Computed values

SiC (F4̄3m), substitutional S on the C site at the Si core of the Lomer edge dislocation, Burgers vector 1/2⟨110⟩, line along ⟨110⟩, glide plane (001), core structure: 5/7 ring, one defect per 12.3 Å of line; dielectric-dependent r²SCAN hybrid on r²SCAN geometries (remark: the same calculation in r2SCAN missed its lab check in Si; may be much too strong, as the cell's other dislocations add to the shear; the crystal between the cell's cores is strongly sheared); segregation energy to the dislocation for charge state +2, sign chosen so that positive means attraction: 2.94 eV
AlAs (F4̄3m), As_Al at the As core of the perfect 60° dislocation, Burgers vector 1/2⟨110⟩, line along ⟨110⟩, glide plane (111), core structure: glide set, with a 5/7 ring and a single period, one defect per 16.1 Å of line; r2SCAN (remark: this method missed its lab check in Si; includes the potential of a charged line, which depends on the cell); defect–dislocation interaction energy, attraction counted as positive, Fermi energy 0.41 eV above the valence band edge: 1.16 eV; defect–dislocation interaction energy, attraction counted as positive, Fermi energy 1.35 eV above the valence band edge: 0.84 eV